First-principles data

a free-standing (100) film of 6 cation layers cut from rutile (P42/mnm) TiO2, 2×2 cell, with 3 HCl taken up on each face per 54 Å² cell
functional: PBEsol on r2SCAN+rVV10 geometries
remark: not checked against measurements
γ_surf (mean of both faces, relative to the crystal and free HCl at 0 K): 0.1 J/m²
ΔE per adsorbed HCl with respect to the clean film (negative when adsorption is favored): -0.815 eV

H (interstitial) at the NiSi2/3C-SiC coincidence interface ((111)∥(111), both Si-terminated), areal solute density 1/1.13 nm⁻², commensurate 9:13 surface cells, θ = 13.9°, ε(SiC) = 2.9%, 2.9%
functional: GGA-PBEsol
remark: the same calculation in r2SCAN missed its lab check; an idealized interface, with no sites tried inside the SiC; the conductor would break within itself first; includes a transfer of charge that parted faces wouldn't have
Rice-Wang strengthening energy per solute atom (positive = strengthening, negative = embrittling), solute remaining on the SiC surface: -1.73 eV

amorphous multicomponent oxide with In, Ga and Zn cations in a mole ratio of 4:2:3, Ga atom (bonded to 4 O; 3.48 Å from the defect) at interstitial H (charge +1; as a hydroxyl; nearest metals In at 2.7 Å, Ga at 2.7 Å, In at 2.8 Å, In at 2.8 Å and Ga at 3.2 Å)
functional: r²SCAN
remark: such values missed their lab check; a learned potential made the glass
gallium-71 quadrupolar coupling C_Q: 14.7 MHz
quadrupole asymmetry parameter η: 0.85

reaction Ti(N(CH3)2)2Cl2(g) + 3/2 [AlI3]2(g) + 7/2 H2(g) → TiAl(s) + 2 AlCl(g) + 2 CH3NCH2(g) + 9 HI(g)
functional: ωB97M(2) with measured sublimation enthalpies and rev-vdW-DF2's formation energy of the solid
remark: the same calculation in ωB97M-V missed its lab check
298 K reaction enthalpy: 15.62 eV

amorphous Ta2O5 with 4.7 OH per nm², reaction O-H* + Hf(MeCp)2Me(OMe) → O-Hf(MeCp)2(OMe)* + CH4 (Hf(MeCp)2Me(OMe) = methoxo(methyl)bis(methylcyclopentadienyl)hafnium), 1.27 nm² cell, gas at 10 Pa
functional: transition-state theory on HSE06-D3(BJ)//r2SCAN+rVV10
remark: r2SCAN+rVV10 missed its lab check on sticking probabilities; one patch of a glass that a learned potential made; the slab has a lower form
log10 of the backward rate constant (s⁻¹) at 250 °C: -7.8
base-10 logarithm of the reactive sticking coefficient, 250 °C: 0.0

gas-phase dissociation Sn(OH)(OiPr) → Sn(OH) + OiPr
functional: B2GP-PLYP-D3(BJ)//ωB97X-D3(BJ)
remark: not checked against measurements
BDE at 0 K: 3.68 eV

tungsten disilicide (I4/mmm, tetragonal), In_i center
functional: optB86b-vdW on r2SCAN geometries
remark: not checked against measurements; may not be converged with the cell's size; a lower, disordered structure isn't counted; it pushes an atom of Si off its site
In defect formation energy (reference: elemental bulk In): 8.03 eV

a single Ru adatom on bare WC(0001), ending in W, unreacted with the surface
functional: RPBE
remark: the same calculation in r2SCAN+rVV10 missed its lab check
E_b = E_slab + E_atom − E_slab+atom: 5.54 eV

gas-phase reaction SnCl3(NEt2) → SnCl2(NEt2) + Cl
functional: ωB97M(2)//PBE0-D3(BJ)
BDE at 298 K: 335.2 kJ/mol

ruthenium metal (P63/mmc, hexagonal), (10-11) surface plane, 16.4 Å thick slab, relaxed (1×1) surface, cleaved between atomic layers 1.71 Å apart
functional: r²SCAN
electron work function: 5.0 eV
experimental value: Ru (hcp, P63/mmc): work function 4.52 eV (photoelectric)

clean RuAl(110) surface, C atom (bonded to 2 H and 2 C; one of 2 alike) of intact adsorbed tricarbonyl(1,3-cyclohexadiene)ruthenium, surface coverage 1.00 nm⁻²
functional: r2SCAN+rVV10
length of the shortest carbon–hydrogen bond: 1.09 Å
longest C–H bond length: 1.10 Å
d_min(C–C): 1.51 Å
longest C–C bond length: 1.53 Å
height h above the top non-H atom of the adsorbate-free slab: 4.7 Å

HF-induced splitting of Si(OSiH3)3-OH (SiO2 model cluster) at its Si–O bond with H3O⁺ as co-reactant under aqueous conditions, explicit solvation by 3 extra waters, 1 molar etchant in preassociated form, associative channel, distinct from the lowest channel identified
functional: ωB97M-V/SMD//B3LYP-D4
remark: this method missed its lab check
ΔG‡ at 25 °C (maximum rise in G from the reactants or any prior minimum): 75.2 kJ/mol

a shorted capacitor of polar (Pca21) Hf0.5Zr0.5O2 (001) between IrAl(110) electrodes, 8 cation planes thick, ordered alloy, CsCl-type IrAl strained to fit the film, abrupt single-domain model, polarization counted from cubic fluorite
functional: LDA on r2SCAN+rVV10 geometries
remark: the same calculation in r2SCAN+rVV10 missed its lab check; includes any change in the interface's bonding
change in the interfacial barrier E_C − E_F on ferroelectric switching (P away from minus toward the electrode): 0.00 eV

perovskite-phase CaTiO3 with 2 yttrium substituted for calcium and 1 calcium vacancy for every 8 formula units, cell relaxed to zero stress, most favorable configuration found, in space group Pm, pseudocubic coordinate system with a ≤ b ≤ c
functional: r2SCAN+rVV10
remark: not checked against measurements
lattice parameter a: 3.793 Å
unit cell parameter b: 3.793 Å
c-axis lattice constant: 3.823 Å
cell volume per formula unit: 54.99 Å3

aqueous equilibrium [AsO2(HO2)2]⁻ + H2O2 + H2O ⇌ [As(HO2)3(OH)3]⁻, ligand, in any protonation state: peroxide
functional: ωB97M-V/SMD//B3LYP-D4 with 12 explicit outer waters plus a DLPNO-CCSD(T) correction found without them
remark: not checked against measurements, and ωB97M-V/SMD's mean absolute error on binding constants is 1.8 log units
log K_eq at 25 °C: -6.9

theta-CuAl2 (I4/mcm)
functional: optB88-vdW//rev-vdW-DF2
remark: not checked against measurements
Δ_fG at T = 200 °C within the harmonic approximation: -0.167 eV atom⁻¹
Δ_fG at T = 300 °C within the harmonic approximation: -0.167 eV atom⁻¹
Δ_fG at T = 400 °C within the harmonic approximation: -0.166 eV atom⁻¹

rutile TiO2 supercell (8 formula units) with 1 Bi and 1 Ta substituting for Ti atoms, single-domain Cm phase, lowest-energy configuration sampled, clamped at its stress-free lattice, 0 K, parent rutile axes ordered a ≤ b
functional: GGA-PBEsol
remark: the same calculation in r2SCAN+rVV10 missed its lab check; the cell is polar, so this may be a frozen ferroelectric's response; undoped rutile TiO2 comes out much too soft
minimum principal static relative permittivity: 28.1
intermediate principal value of the static permittivity tensor: 64.3
static dielectric constant ε_s (largest principal component): 78.6

iridium monosilicide (Pnma, orthorhombic), H trapped at a vacancy of Si, H adjacent to 2 Ir
functional: r²SCAN
H Bader charge: -0.08 e
Bader atomic volume of hydrogen: 4.2 Å3

NH2/NH-terminated amorphous Si3N4 (4.3 NH2/nm², 4.3 NH/nm²), reaction iPrOH → OiPr* + H* (by O-H scission, opening one of the surface's Si-N bonds; iPrOH = isopropanol), in-plane cell area 1.16 nm²
functional: r2SCAN+rVV10
remark: one patch of a glass that a learned potential made; the slab has a lower form
d_TS(H–N) of the bond formed in the reaction: 1.03 Å
d_TS(O–Si) of the bond formed in the reaction: 2.40 Å
d_TS(O–H) of the bond cleaved in the reaction: 1.78 Å
d_TS(N–Si) of the bond cleaved in the reaction: 1.91 Å
TS imaginary frequency (lower bound): 169 cm^-1
ZPE contribution to the energy of the transition state measured from the separated reactants: 0.02 eV

solid C2H4Cl6Si2 (SMILES Cl[Si](Cl)(Cl)CC[Si](Cl)(Cl)Cl), molecular solid, space group: P21/c, formula units per primitive cell: 2
functional: PBE0-D4//rev-vdW-DF2
remark: the same calculation in rev-vdW-DF2 missed its lab check on differences between like compounds; melting and decomposition are ignored
common logarithm of the equilibrium vapor pressure in Pa at 0 °C: -0.4
common logarithm of the equilibrium vapor pressure in Pa at 25 °C: 1.0
common logarithm of the equilibrium vapor pressure in Pa at 50 °C: 2.1
common logarithm of the equilibrium vapor pressure in Pa at 100 °C: 3.9
sublimation temperature at 1 Torr vapor pressure: 323 K

interstitial O in amorphous Ga-Zn oxide (Ga:Zn = 2:1), at a site where it rests at charge 0 as a peroxide ion, with O bonded to Zn at 1.94 Å, Ga at 2.20 Å, and O bonded to Ga at 1.90 Å, Zn at 2.00 Å, Fermi level at the conduction band minimum, against ½O2
functional: r²SCAN
remark: a learned potential made the glass; not checked against measurements, and a related check on crystals missed; a single hole may be bound too weakly; one site in one model
E_f (q = -1): 0.07 eV

sphalerite-type AlN with Dy occupying 33.3% of the cation sublattice, no applied stress, one SQS realization with cell contents Al32Dy16N48
functional: HSE06 on r2SCAN+rVV10 geometries
remark: not checked against measurements; 4f levels left out
valence band edge relative to the wurtzite VBM, with levels aligned at the anions: -0.05 eV
ΔCBM vs. wurtzite, anion alignment: -0.20 eV

α-cristobalite SiO2(101) slab bearing 4.9 single silanols (≡Si-OH) per square nanometer of surface, band of the torsion of CH3 bonded to N (3 modes per cell) at the reacting site after the step O-H* + HfCp(NMe2)3 → O-Hf(C5H5)(NMe2)2* + HNMe2, 1.6 nm² per periodic cell
functional: r2SCAN+rVV10
remark: not checked against measurements; the product may have lower forms; less sure, as it couples to atoms that were held
IR intensity per cell with the field normal to the surface: 7.4 km/mol

(100) crystal plane of beta-phase ZrF4, as a surface, reaction Zr* + 4 F* + 4 SiH4(g) → Zr vacancy + ZrH4(g) + 4 SiH3F(g) at a top Zr atom (originally bonded to 6 F), 1.54 nm² slab cell
functional: HSE06-D3(BJ)//r2SCAN+rVV10
remark: r2SCAN+rVV10 missed its lab check on which materials etch
ΔE_rxn per atom removed (overall reaction): 8.04 eV